ThCuRbTe3 (Cmcm, orthorhombic) was studied in r²SCAN+rVV10, where its volume equals 34.3 Å³ per atom.
Within r²SCAN+rVV10, BiGa2Sr5 (I4/mcm, tetragonal) is found to have a bulk modulus of 29 GPa.
Within r²SCAN+rVV10, Pd2SnAs (P21/c) is found to have a magnetic moment of 0.00 μB per atom.
Ru4Ti3Si (11-20) (R-3m, rhombohedral) was studied in DFT (r2SCAN), where its work function equals 4.50 eV.